Crystal & Symmetry & Functional & Remark & Formation enthalpy [eV per atom] \\
\hline
triclinic rubrene (C42H28) & P-1 & r2SCAN+D3(BJ) & doubtful: the cell isn't fully relaxed & -0.01 \\